DFT results

barium tantalum oxide Ba2TaO4 (I4/mmm)
functional: r²SCAN
enthalpy of formation: -3.06 eV/atom

Sr3SnSe2S2 (P4mm)
functional: r2SCAN+rVV10
theoretical E_gap: 0.66 eV

Cs3InSb2 (P-1)
functional: r2SCAN+rVV10
enthalpy of formation: -0.61 eV/atom

(20-21) YSiAsO6 surface (P312)
functional: r²SCAN
specific surface energy: 1.40 J/m²

Ra2TiSi2O8 (P4bm), temperature: 300
functional: HSE06
lattice thermal conductivity along the c axis at room temperature (BTE, HSE06): 0.99 W m⁻¹ K⁻¹

GeAs2S (Pmn21)
functional: r2SCAN+rVV10 with independent particles and HSE06's gap, at long wavelengths
static birefringence Δn (IPA): 0.263
long-wavelength refractive index (IPA): 3.54

YMo2SbO9 (C2/c)
functional: r²SCAN
volumetric mass density: 4.48 g/cm^3
E_compound − E_competing phases: -6 meV per atom
E_coh per atom: 5.73 eV/atom

copper zinc silicide Cu14ZnSi4 (I-42d)
functional: r²SCAN
theoretical E_gap: 0.00 eV

Sr-Y-Bi compound Sr3YBi3 (P213), temperature: 300
functional: Boltzmann equation in r2SCAN+rVV10
average κL at room temperature (BTE, r2SCAN): 0.94 W m⁻¹ K⁻¹
worst-direction phonon thermal conductivity kph at room temperature (Boltzmann transport, r2SCAN): 0.94 W m⁻¹ K⁻¹
ratio of largest to smallest principal lattice thermal conductivity at room temperature from the phonon Boltzmann equation at the r²SCAN level: 1.00
mean relative spectral width of the phonon modes at room temperature from Boltzmann transport theory at the r²SCAN level: 1.72 %
fraction of the phonon thermal conductivity carried by interband tunneling at room temperature (r2SCAN BTE): 20.75 %

SrCdSn2O6 (P-1)
functional: HSE06
theoretical smallest valence-to-conduction band separation at the same k-point: 3.54 eV
theoretical band gap with SOC: 3.49 eV
volumetric mass density: 6.40 g/cm^3
E_compound − E_competing phases: 38 meV per atom

Mg-Ag-Zn compound Mg6AgZn3 (P63mc), compare: mixture
functional: LDA against the same mixture relaxed again
LDA energy relative to the mixture of competing phases: 44 meV per atom

titanium vanadium carbide Ti4VC5 (R-3m)
functional: r²SCAN
shear modulus: 205 GPa
tensile modulus: 493 GPa

thallium tantalum oxide TlTaO3 (Pm-3m)
functional: GGA-PBEsol
shear modulus: 110 GPa
tensile modulus: 281 GPa

hafnium oxysulfide (P213), temperature: 300
functional: r²SCAN
r2SCAN BTE lattice thermal conductivity along c at room temperature: 9.09 W m⁻¹ K⁻¹

Mo4TcSiB2 (I4/mcm)
functional: LDA
enthalpy of formation: -0.42 eV/atom

LiVO3 (R3c)
functional: r²SCAN
high-frequency relative permittivity: 5.44
frequency of the softest optical mode at the Brillouin-zone center: 184 cm^-1
highest optical phonon frequency for q → 0 including the nonanalytic term: 930 cm^-1
mean wavenumber of the polar vibrational modes: 281 cm^-1

vanadium tungsten oxide VWO4 (P21/c)
functional: r2SCAN+U
largest atom-resolved magnetic moment: 1.57 Bohr magnetons
Js: 0.53 T
magnitude of the spin polarisation P at the Fermi energy: 100 %
energy gain of the FM state over the most stable alternative spin configuration: 9 meV per magnetic atom

magnesium iridium antimonide Mg2Ir3Sb (P-3m1), (11-20)-oriented surface
functional: r²SCAN
work function φ: 4.55 eV

ordered In0.5Ga0.25Al0.25P (I-42m), carriers: electrons
functional: full matrix elements in PBEsol, on HSE06's bands
μe from full e–ph matrix elements: 1300 cm²/(V s)

lithium tantalum telluride LiTaTe2 (P63/mmc), temperature: 300
functional: Boltzmann equation in PET-MAD, on a structure that the potential relaxed and DFT didn't
mean lattice thermal conductivity κL at room temperature (BTE, machine learning potential): 5.01 W m⁻¹ K⁻¹
largest principal value of the lattice thermal conductivity tensor at room temperature (machine learning interatomic potential, phonon BTE): 6.53 W m⁻¹ K⁻¹
lowest principal lattice thermal conductivity (LTC) at room temperature from a phonon BTE calculation with a machine learning potential (MLP): 1.99 W m⁻¹ K⁻¹
MLIP-based Boltzmann-transport lattice thermal conductivity anisotropy (highest/lowest direction) at room temperature: 3.28
directionally averaged lattice thermal conductivity κL of the isotopically pure crystal at room temperature from the phonon BTE with an ML potential: 5.10 W m⁻¹ K⁻¹
MLIP-predicted mean relative line width of the phonon modes at room temperature from the Peierls-Boltzmann equation: 3.77 %

Hf-Mo compound HfMo (Pm-3m)
functional: r²SCAN
remark: the magnetic order is undecided
largest atom-resolved magnetic moment: 0.39 Bohr magnetons
Js: 0.18 T
magnitude of the spin polarisation P at the Fermi energy: 18 %
energy gain of the FM state over the most stable alternative spin configuration: 2.2 meV per magnetic atom

Sc-Re-Cu compound Sc2ReCu (Fm-3m)
functional: r²SCAN
volumetric mass density: 8.38 g/cm^3
E_coh per atom: 4.98 eV/atom
D(EF): 0.441 per eV per atom

BaBiScHfS6 (Pc)
functional: HSEsol
enthalpy of formation: -1.65 eV/atom

beryllium aluminum sulfide BeAl4S7 (C2)
functional: DD-RSH-CAM
theoretical difference between the lowest direct and fundamental band gaps (E_dir − Eg) in DD-RSH-CAM: 0.17 eV